Simulation summary

DFT (r2SCAN) predicts that TaRe3Be8 [P3m1] has a states at the Fermi level of 0.22 per eV per atom.

DFT (r2SCAN) predicts that CrB-type VB [Cmcm] has a states at the Fermi level of 0.28 per eV per atom.

DFT (r2SCAN) gives Ti4ZrN2 [R-3m] a states at the Fermi level of 0.93 per eV per atom.

DFT (r2SCAN) predicts that ZnAu2Hf [P63/mmc] has a states at the Fermi level of 0.56 per eV per atom.

r²SCAN+U predicts that Ga2Mn4Ca5SrO16 [Pm] has a states at the Fermi level of 0.098 per eV per atom.

DFT (r2SCAN) predicts that HfZr5Ga3 [P63/mcm] has a states at the Fermi level of 0.90 per eV per atom.

DFT (r2SCAN) gives ZrFeB4 [Cmmm] a states at the Fermi level of 0.20 per eV per atom.

DFT (r2SCAN) gives K4Au7Ge2 [R-3m] a states at the Fermi level of 0.23 per eV per atom.

DFT (r2SCAN) predicts that RuTcTi2 [Fm-3m] has a states at the Fermi level of 0.66 per eV per atom.

r²SCAN+rVV10 gives PtAsS4 [C2/m] a states at the Fermi level of 0.54 per eV per atom.

DFT (r2SCAN) predicts that AlCu2CoSc4 [R-3m] has a states at the Fermi level of 0.63 per eV per atom.

DFT (r2SCAN) gives AlZn8 [I4/mmm] a states at the Fermi level of 0.28 per eV per atom.

DFT (r2SCAN) predicts that U2N2Se [P-3m1] has a states at the Fermi level of 0.78 per eV per atom.

DFT (r2SCAN) predicts that LuOs2Al10 [Cmcm] has a states at the Fermi level of 0.26 per eV per atom.

r²SCAN+rVV10 gives Pd3Rb4Br10 [I4/mmm] a states at the Fermi level of 0.18 per eV per atom.

DFT (r2SCAN) gives Al3V4Ti2N3 [C2/c] a states at the Fermi level of 0.42 per eV per atom.

DFT (r2SCAN) gives NbHf4C5 [R-3m] a states at the Fermi level of 0.21 per eV per atom.

DFT (r2SCAN) predicts that Ag6Ga2Al3 [R-3m] has a states at the Fermi level of 0.30 per eV per atom.

r²SCAN+rVV10 predicts that Sn3IrS8 [R-3m] has a states at the Fermi level of 0.69 per eV per atom.

DFT (r2SCAN) predicts that RhTa6Sb [Pm-3] has a states at the Fermi level of 1.15 per eV per atom.

DFT (r2SCAN) predicts that In6Pd2Mg [C2/m] has a states at the Fermi level of 0.39 per eV per atom.

DFT (r2SCAN) predicts that PtCoLa3 [P21/c] has a states at the Fermi level of 0.75 per eV per atom.

DFT (r2SCAN) predicts that Ni2ZrY [P21/m] has a states at the Fermi level of 0.68 per eV per atom.

DFT (r2SCAN) gives AgPt2Pd9 [P4/mmm] a states at the Fermi level of 1.37 per eV per atom.

DFT (r2SCAN) gives Ag4Te [I4/m] a states at the Fermi level of 0.14 per eV per atom.

DFT (r2SCAN) predicts that TbAuAl [Pnma] has a states at the Fermi level of 0.51 per eV per atom.

DFT (r2SCAN) predicts that GaAgZr [P-62m] has a states at the Fermi level of 0.28 per eV per atom.

DFT (r2SCAN) gives InSrSi [C2/m] a states at the Fermi level of 0.34 per eV per atom.

DFT (r2SCAN) predicts that Al4AuBa2Ge3 [P-4m2] has a states at the Fermi level of 0.25 per eV per atom.

DFT (r2SCAN) gives Ta3B2P [P63/mmc] a states at the Fermi level of 0.19 per eV per atom.

DFT (r2SCAN) predicts that TiIr5Ga4 [P4/mmm] has a states at the Fermi level of 0.44 per eV per atom.

DFT (r2SCAN) predicts that AlGaY2C [P4/mmm] has a states at the Fermi level of 0.22 per eV per atom.